DFT results

Hole carriers in In2SnS (space group I-42d, #122) was studied in r²SCAN with spin–orbit coupling (remark: The undoped crystal's own electrons and holes change the coefficient by 10 μV/K or more up to 10¹⁹ per cm³ at 300 K, up to 10²⁰ at 600 K and up to 10²⁰ at 900 K, and the second set's often at heavier doping and lower temperature too. Those values, of which some even have their sign reversed, hang on the gap, and on giving electrons and holes the same relaxation time. r2SCAN can close a real gap. HSE06 gives these bands a gap of 0.25 eV), where its maximum S²σ/τ at room temperature equals 11 ×10¹⁰ W/(m K² s), its maximum S²σ/τ at 600 K equals 32 ×10¹⁰ W/(m K² s) and its maximum S²σ/τ at 900 K equals 48 ×10¹⁰ W/(m K² s). Hole carriers in SrLa2O4 (space group Cmcm, #63) was studied in r²SCAN with spin–orbit coupling, where its maximum S²σ/τ at room temperature equals 27 ×10¹⁰ W/(m K² s), its maximum S²σ/τ at 600 K equals 43 ×10¹⁰ W/(m K² s) and its maximum S²σ/τ at 900 K equals 47 ×10¹⁰ W/(m K² s).